Computed values

With DFT-PBEsol, we obtain for Sn substituting for Mo at a ⟨100⟩ edge dislocation in Mo in Im-3m (Burgers vector ⟨100⟩, line along ⟨011⟩, glide plane (011), one defect per 8.9 Å of line) a shortest interatomic distance to Sn in the bulk crystal of 2.78 Å and a net charge on the tin atom from Löwdin population analysis, in the bulk of -0.34 e.

With DFT-r2SCAN, we obtain for Sn substituting for Si at the Si-core Lomer edge dislocation in SiC in F-43m (Burgers vector 1/2⟨110⟩, line along ⟨110⟩, glide plane (001), core structure: 5/7 ring, one defect per 12.3 Å of line) (remark: the crystal between the cell's cores is strongly sheared) a nearest-neighbor distance of Sn at the dislocation core, charge state 0 of 2.16 Å, a q_Löwdin(Sn) at the dislocation core, defect charge q = 0 of 0.99 e, a distance of the lowest-energy site from the dislocation core centre, charge state 0 of 2.4 Å and a Voronoi excess volume, before segregation, of its most favourable core site at charge 0 of 12.6 %.